Simulation summary

PET-OMat-S (machine-learned potential) run on L21 TiPd₂In finished: enthalpy of formation = -0.57 eV per atom
HSE run on Al₇P₂As₅ (space group #44), neutral vacant phosphorus site (VP), simulation box of 28 atoms finished: computed width of the largest electronic gap close to EF = 0.739 eV, computed electronic gap between occupied and empty levels = 0.410 eV, net magnetic moment of the simulation cell (spin only) = 1 μB, highest spin magnetic moment among all atomic sites = 0.096 μB
DFT-LDA run on Y₃ZrIr₈ (space group #8) (remark: doubtful: the average over energy may be far from the value at the Fermi level itself, and can even change the other way) finished: density of states within about 0.4 eV of the Fermi energy = 0.742 states/eV per atom
r²SCAN run on Zr₂TiC₂ (space group #12) finished: density of states within about 0.4 eV of the Fermi energy = 0.441 states/eV per atom
SevenNet-0 (machine-learned potential) run on SnGe₅ (space group #156), neutral vacant germanium site (VGe) (site 7 of 10), in the tin-rich limit, using a cell of 48 atoms finished: E_f = 1.28 eV
r²SCAN run on VWCr₂ (space group #225) finished: density of states within about 0.2 eV of the Fermi energy = 0.544 states/eV per atom, average vF = 5.171 10⁵ m/s
HSE run on Ca2MgSe3 (space group Immm), (100) surface, 6.1 Å film finished: ⟨dNN⟩ = 2.789 angstrom, film thickness t from the outermost nuclear positions = 4.228 angstrom, min. internuclear distance = 2.586 angstrom
HSE run on Sc4Ir2Rh (space group R-3m), (0001) surface, 14.6 Å film (remark: doubtful: it includes the strain energy of another functional's geometry) finished: surface energy per unit area = 1.15 J/m2
r²SCAN run on L10 CoNi finished: magnetic moment per atom = 1.29 μ_B/atom; vs measured: Co0.5Ni0.5 (alloy, Fm-3m): saturation moment per atom 1.14 μB
GGA-PBEsol run on 3R-LaCuO₂, cadmium substituting for copper (CdCu), 25% Cd doping finished: net magnetic moment of the simulation cell (spin only) = 1 μB, highest spin magnetic moment among all atomic sites = 0.132 μB
HSE run on Ag₂S₃ (100) surface (space group #43), film 6.0 angstroms in thickness finished: ionization potential = 6.20 eV
r²SCAN run on CaCo₄Sn₆ (001) surface (space group #121), film 9.3 angstroms in thickness finished: density of states within about 0.2 eV of the Fermi energy = 0.414 states/eV per atom